Simulation summary

When isolated chromium adatom on an unsupported 2H-MoS₂ monolayer is calculated with DFT-HSE06 (remark: such sites, shapes and spins missed their lab check), the total spin magnetisation (q = +1) is 5 μB, the shortest Cr–S bond length, charge state +1 is 2.46 Å, the height of the Cr atom above the outermost atomic plane (q = +1) is 1.61 Å, the Bader charge on Cr (q = +1) is 0.91 e, the total spin magnetisation (q = 0) is 6 μB and the shortest Cr–S bond length, charge state 0 is 2.47 Å. When a slab model of the orthorhombic Pca21 ZrO₂ (101) surface (free-standing, 8 cation layers) (polar axis [001], 3 added O (peroxo) per side per 37 Å² cell) is calculated with r2SCAN on r2SCAN+rVV10 geometries (remark: not checked against measurements; includes the effect of the field from its faces' net charge), the surface excess energy per unit area relative to the parent crystal and gaseous O₂ at 0 K, averaged over both sides is 2.229 J m⁻², the energy with respect to the bulk monoclinic (P21/c) phase and isolated O₂ at 0 K is 694.9 meV per cation and the chemisorption energy per O from O₂ as a peroxo species on the bare film (negative when favoured) is 0.253 eV. We ran PBE0-D3(BJ)//ωB97X-D3(BJ) on the gas-phase ion-pair formation e⁻ + BMe2(OCH2CF3) → BMe2⁺ + OCH2CF3⁻ + e⁻ (remark: not checked against measurements) and found that its 0 K thermochemical threshold energy is 9.40 eV. We ran RPBE on rescaled r2SCAN geometries on the V_Ta–N complex in TaC (tantalum carbide) in Fm-3m (remark: not checked against measurements) and found that its log10 of the vacancy-to-host-atom ratio at which half of the nitrogen is trapped at 100 °C is -40.2, its log10 of the vacancy-to-host-atom ratio at which half of the nitrogen is trapped at 400 °C is -22.9 and its log10 of the vacancy-to-host-atom ratio at which half of the nitrogen is trapped at 800 °C is -14.8. We ran DFT-PBEsol on the band of the symmetric Ge-H stretch of GeH2 bonded to Ge and Si (one mode per cell) at the reacting site after the step Ge2H6(g) → Ge2H5* + H* (at neighbouring atoms of two dimers in one row (bare Si and bare Si)) on bare Si(001) slab with the (2×1) reconstruction (cell covering 2.4 square nanometres) (remark: the product may have lower forms) and found that its harmonic frequency is 2063 1/cm. We ran rev-vdW-DF2//r2SCAN+rVV10 on the etch step (*O)SiF3 + HF(g) → *OH + SiF4(g) (HF breaking the last Si-O back bond, with a neighbouring group of the surface as the proton's relay; once the site has reacted with 1 HF) on hydroxylated α-quartz SiO₂(0001) with 9.7 geminal silanols per nm² (simulation cell with a 1.44 nm² cross-section parallel to the surface) (remark: not checked against measurements) and found that its adsorption energy of the unreacted molecule (negative = exothermic) is -0.55 eV, its reaction energy ΔE = E(separated products) − E(separated reactants) is -0.38 eV, its energy change from the separated reactants to the products as adsorbed, desorption not included is -0.68 eV and its reaction energy of the product desorption step is 0.30 eV. We ran r2SCAN+rVV10 on a 4-atom Sn cluster on Cu(100) (lowest flat-lying form) and found that its shortest Sn-Sn internuclear distance in the cluster is 3.01 Å, its shortest interatomic distance to Cu in the surface is 2.55 Å, its cluster net charge from Bader analysis is 0.68 e, its sum of the Hirshfeld spin moments of the cluster atoms is 0.0 μB and its adhesion energy relative to the free cluster frozen in its supported geometry (positive = bound) is 9.22 eV. When an isolated 0.42 nm thick (110) slab of intermetallic IrAl in Pm-3m (thickness 2 ML, temperature 300 K, current direction [1-10]) is calculated with PBEsol on rescaled r2SCAN geometries (remark: not checked against measurements), the ballistic conductance per unit width G/W is 7.49 G₀/nm, the ballistic conductance per unit area is 1.37 ×10¹⁵ S/m², the ratio of ballistic conductance per cross-sectional area to that of the bulk is 4.28 and the fraction of bulk conductivity at the same constant scattering time is 3.19.